Calculated properties

monoclinic ordered Hf$_{0.5}$Ti$_{1.5}$MoC$_2$N (C2, no. 5) by HSE06 (remark: doubtful: the cell and its end members may not have kept one structure) → energy of mixing from Hf2MoC2N and Ti2MoC2N in the Imm2 structure 8.957 meV/atom
Hf3TiMo2C4N2 (C2) by TM (remark: doubtful: the cell and its end members may not have kept one structure) → energy of mixing from Hf2MoC2N and Ti2MoC2N in the Imm2 structure 1.725 meV/atom